formula & space group & theory & result \\
\hline
Pb$_{3}$Se$_{2}$S & Cmcm & GGA-PBEsol & G$_{Hill}$ 23.85 GPa; isotropic Young's modulus in the Voigt–Reuss–Hill (VRH) scheme 62.27 GPa; frequency of the highest optical mode at Γ in the computed cell 184.4 cm⁻¹; energy of mixing ΔE$_{mix}$ (reference states: PbS and PbSe, both in space group P63/mmc) 4.912 meV atom⁻¹; VRH Poisson's ratio 0.306; v$_{L}$ (polycrystal) 3.249 km s⁻¹ \\
Zr$_{2}$MnRh & P4/mmm & MACE-MPA-0 (machine-learned potential) & G$_{Hill}$ 53.30 GPa; isotropic Young's modulus in the Voigt–Reuss–Hill (VRH) scheme 141.5 GPa; c$_{11}$ 237.4 GPa; c$_{12}$ 86.45 GPa; c$_{13}$ 90.37 GPa; c$_{33}$ 219.6 GPa \\
LaPdRh$_{3}$Hg & R3m & MACE-MPA-0 (machine-learned potential) & G$_{Hill}$ 35.27 GPa; isotropic Young's modulus in the Voigt–Reuss–Hill (VRH) scheme 96.33 GPa; frequency of the highest optical mode at Γ in the computed cell 218.7 cm⁻¹; energy of mixing ΔE$_{mix}$ (reference states: LaPd$_{4}$Hg and LaRh$_{4}$Hg, both in space group F$\bar{4}$3m) 19.69 meV atom⁻¹; VRH Poisson's ratio 0.365; v$_{L}$ (polycrystal) 3.863 km s⁻¹ \\
ScMoO$_{2}$ & R$\bar{3}$m & CHGNet 0.3.0 (machine-learned potential) & G$_{Hill}$ 32.03 GPa; isotropic Young's modulus in the Voigt–Reuss–Hill (VRH) scheme 86.27 GPa; c$_{11}$ 183.6 GPa; c$_{12}$ 64.96 GPa; c$_{13}$ 55.32 GPa; c$_{33}$ 137.0 GPa \\